Calculated properties

When BH₃ on an unpassivated Si(100) wafer surface, p(2×2) with buckled dimers (0.85 intact molecules per nm²) is calculated with HSE06-D3//r2SCAN+rVV10 (remark: the same calculation in r2SCAN+rVV10 missed its lab check; partly dissociated, with a bond stretched by over 18%; counts from the monomer, though the vapour can be largely dimers), the adsorption energy (negative if bound) is -2.14 eV. We ran ωB97M-V//r2SCAN+rVV10 on TiBr4 adsorbed on α-quartz SiO2(0001) with 9.7 geminal silanols per nm² (coverage 0.70 per nm², intact) (remark: the same calculation in r2SCAN+rVV10 missed its lab check) and found that its adsorption energy (negative if bound) is -0.72 eV.